HfSi2O6 in C2/c, (100) surface, ending in 2 O over Si and O by r2SCAN => height of occupied surface states above the valence-band maximum (VBM) 0.40 eV, depth of empty surface states below the conduction band minimum 0.55 eV, isotropic surface stress f (tensile positive) -0.9 N/m
LiLa2IrO6 in P21/c, (010) surface, ending in O over O by r2SCAN => height of occupied surface states above the valence-band maximum (VBM) 0.25 eV, isotropic surface stress f (tensile positive) -0.1 N/m